First-principles data

At the DFT (PBE) level, Pd2GeSi(100) (Pmma, No. 51) (d_slab = 4.9 Å) shows a surface energy of 0.6 J/m2.